Simulation summary

Within DFT (LDA), tetragonal GdAg2 (No. 139) (remark: in its own antiferromagnetic order) is found to have a net moment of 0.0 μB/atom.